Simulation summary

Sc2AlGaW2O12 in P-3 was studied in DFT-PBEsol, where its longitudinal speed of sound in a polycrystal equals 7.007 km/s, its transverse speed of sound in a polycrystal equals 3.858 km/s and its elastic Debye temperature equals 583.5 K.